Simulation summary

BeCN₂ in Cm by r2SCAN+rVV10 => energy above hull 117 meV/atom, cohesive energy 5.83 eV/atom, density 2.30 g/cm³